Task: estimate the HSE result for a neutral Al vacancy (3-fold site) in hexagonal Ba₅Al₅Si (P-6m2, #187) (44-atom cell, from the pure elements) (remark: doubtful: it includes the strain energy of another functional's geometry).
Answer: formation energy E_f 1.24 eV

Task: estimate the r²SCAN result for triclinic Na₂SVO₄F₃ (P-1, #2).
Answer: maximum site-projected spin moment 1.628 μ_B

Task: estimate the DFT-LDA result for orthorhombic SrPd₂Ga (Pmmn, #59).
Answer: density of states within about 0.4 eV of the Fermi energy 0.351 states/eV per atom

Q: What does GGA-PBEsol give for the (0 0 1) facet of tetragonal Fe₂Pt (I4₁/amd, #141) (11.3 Å film)?
A: The density of states within about 0.2 eV of the Fermi energy is 1.078 states/eV per atom, the spin polarization near EF is -46.76 % and the maximum site-projected spin moment is 2.925 μ_B.

Task: estimate the GGA-PBEsol result for the (1 0 1) facet of tetragonal Hf₂CN (I4₁/amd, #141) (8.1 Å film).
Answer: γ_surf 2.48 J m⁻²

Q: What does r2SCAN+rVV10 give for the (0 1 0) facet of monoclinic ScVO₄ (P2/c, #13) (10.4 Å film)?
A: The ionisation energy is 7.95 eV.

Task: estimate the GGA-PBEsol result for the (110) surface of MnPd4 (I4/m) (12.9 Å film) (remark: not the ground state).
Answer: magnetization M 0.93 μ_B/atom

Q: What does r²SCAN give for the (11-20) facet of hexagonal SrMgGa₄ (P-6m2, #187) (11.0 Å film)?
A: The mean distance to the closest neighbouring atom is 2.739 Å, the extent of the slab's atomic coordinates along the surface normal is 9.082 Å and the minimum nearest-neighbour distance is 2.570 Å.

Task: estimate the GAM result for monoclinic AuInSTe (Cm, #8) (remark: doubtful: this method may have relaxed the cell to another structure than the given one).
Answer: density of states within about 0.4 eV of the Fermi energy 0.304 states/eV per atom

Task: estimate the r2SCAN+SOC result for the (0 1 0) facet of orthorhombic Sc₂InN₃ (Pmmn, #59) (4.5 Å film).
Answer: E_vac − E_CBM 2.28 eV

Q: What does PET-OMat-S (machine-learned potential) give for the (1 0 0) facet of monoclinic Mg₃ZnAl (C2/m, #12) (10.4 Å film)?
A: The γ_surf is 0.56 J m⁻².

Task: estimate the HISS result for Ga substituting for In in In2Si2O7 (C2/m) (1 in 8).
Answer: calculated largest gap near EF 6.000 eV and calculated energy separation between the highest filled and lowest empty states 6.000 eV

Q: What does r2SCAN+SOC give for neutral interstitial La in monoclinic La₃Rh₄Ga₂ (C2/m, #12) (27-atom cell, from the pure elements) (remark: doubtful: it includes the strain energy of another functional's geometry)?
A: The formation energy E_f is 1.91 eV.

Task: estimate the mBEEF result for the (1 1 0) facet of tetragonal Zn₃Al (P4/mmm, #123) (9.8 Å film) (remark: doubtful).
Answer: work function Φ 4.71 eV

Task: estimate the GGA-PBEsol result for B replacing Si in monoclinic SnHfSi₂O₇ (C2, #5) (16.7% B).
Answer: total spin moment ms of the cell 1 μ_B and maximum site-projected spin moment 0.215 μ_B

Task: estimate the GW (G₀W₀@r2SCAN) result for the (0 1 0) facet of alpha-RuP₄ (P2₁/c, #14) (7.0 Å film) (remark: doubtful).
Answer: calculated lowest direct band-gap energy E_dir 0.720 eV
As measured, bulk RuP4 (r, CdP4 type, P21/c) has a band gap of 0.38 eV (powder, 300 to 500 K, thermal gap, twice the resistivity activation energy, resistivity vs temperature).